Computed values

formula & symmetry & method & electron effective mass along a direction 9° from [001] [mₑ] & effective mass of electrons along the crystallographic b axis [mₑ] & electron mass in a direction 9° away from the perpendicular to the b–c plane [mₑ] \\
\hline
Ag3AlS3 & P2_1/c & r2SCAN & 0.21 & 0.25 & 0.32 \\